Simulation summary

DFT-HSE06 gives Ga4BAs3Sb2 (R3m) a CBM effective mass of 0.07 m_e.

r2SCAN+D3(BJ)-ATM gives Hf(Nb) (next to 1 C and 5 N) in ZrNbCN (No. 99) (12.5% Hf doping) a D(E) averaged from about 0.4 eV below to about 0.4 eV above E_F of 0.334 states/eV per atom.

AM05 gives As(O) in C-type Y2O3 (on 1 of 24 sublattice sites) (remark: doubtful) a computed widest gap in the density of states around E_F of 1.617 eV. Measurements on undoped Y2O3 (Ia-3) find a band gap of 5.6 eV (approximate value).

rVV10 predicts that Nb14B13S (No. 5) has a D(E) averaged from about 0.4 eV below to about 0.4 eV above E_F of 0.323 states/eV per atom.

DFT-r2SCAN gives the (010) surface of TiTaO4 (P2/c) (5.6 Å film) a mean nearest-neighbour distance of 1.892 Å, a separation of the film's two opposite outermost atomic planes of 4.339 Å and a min. internuclear distance of 1.865 Å.

DFT-HSE06 gives Hg(Al) (site 2 of 3) in La2PtCu3Al4 (No. 21) (on 1 of 12 sublattice sites) a D(E) averaged from about 0.4 eV below to about 0.4 eV above E_F of 0.519 states/eV per atom.

DFT-PBEsol predicts that Hf2Zr3BN4 (C2/m) has a ΔH_f of -1.73 eV per atom.

DFT-r2SCAN predicts that Pt(Ni) in Ir4NiCuGa2 (No. 123) (on 1 of 4 sublattice sites) has a D(E) averaged from about 0.4 eV below to about 0.4 eV above E_F of 0.648 states/eV per atom, a DOS spin polarization near E_F of -14.84 %, a cell spin magnetic moment of 7.478 μB and a largest local magnetic moment (spin contribution) of 1.219 μB.

DFT-PBEsol gives a neutral Hf-on-Sb antisite in HfZrSbAs (P-3m1) (32-atom cell, from the pure elements) an E_form of 4.68 eV.

HSEsol gives a sheet of Pt3S2Se4 a computed widest gap in the density of states around E_F of 2.007 eV and a computed energy gap between occupied and unoccupied states of 2.007 eV.

HISS predicts that the (100) surface of Ba2MgP2 (Cmc21) (4.4 Å film) has a computed direct gap E_g,dir of 1.688 eV.

r2SCAN+D3(BJ) predicts that a sheet of TaMoTe4 (No. 31) (1L nanosheet) has a cleaving energy of 0.49 J/m2.

HISS+SOC predicts that SrGa2Al6 (No. 123) has a D(E) averaged from about 0.4 eV below to about 0.4 eV above E_F of 0.334 states/eV per atom.

PBEsol+SOC predicts that Fe2Al (No. 141) has a magnetic moment per atom of 1.40 μ_B/atom.

HSEsol gives K4In3GaS8 (No. 1) (remark: doubtful: it includes the strain energy of another functional's geometry) a mixing energy relative to KInS2 and KGaS2 in the Pna21 structure of 1.547 meV atom⁻¹.

PET-OMat-S (machine-learned potential) gives v(Ti)^0 (site 2 of 2) in Ti3TaNb2Ru6 (No. 164) (vs. pure elements, 36 atoms/cell) an E_form of 2.12 eV.

r2SCAN+rVV10 predicts that the (1 1 0) surface plane of BeZnSe2 (No. 31) (d_slab = 10.2 Å) has a computed energy gap of 1.96 eV.

DFT-PBEsol gives Ti(Sn)^0 in Ti2CuSn (No. 123) (vs. pure elements, 32 atoms/cell) an E_form of 1.60 eV.

DFT (LDA) predicts that the (1 0 0) surface plane of CaYZn4 (No. 71) (d_slab = 8.8 Å) has a vacuum work function of 3.82 eV.

DFT-HSE06 predicts that the (0 1 0) surface plane of BeZnTe2 (No. 33) (d_slab = 8.2 Å) has a γ_surf of 0.29 J/m2.

WC predicts that YScPd2Ga2 (No. 164) has a D(E) averaged from about 0.2 eV below to about 0.2 eV above E_F of 0.591 states/eV per atom.

DFT-PBEsol gives v(Cd)^0 (site 2 of 3) in Cd2HgTe3 (No. 115) (24-atom supercell) (remark: doubtful) a cell spin magnetic moment of 0.285 μB and a largest local magnetic moment (spin contribution) of 0.038 μB.

GAM gives the (10-10) surface plane of SrCa2Te3 (No. 164) (d_slab = 11.8 Å) a CBM depth below vacuum of 3.18 eV.

PBEsol+DMFT predicts that the (11-20) surface plane of IrRhZn4Si2 (No. 187) (d_slab = 4.0 Å) has a largest long-lived d-shell local moment in the paramagnetic state of 0.040 μB, a maximum short-time (τ = 0) d-shell moment of 1.064 μB and a QP mass enhancement of 1.014.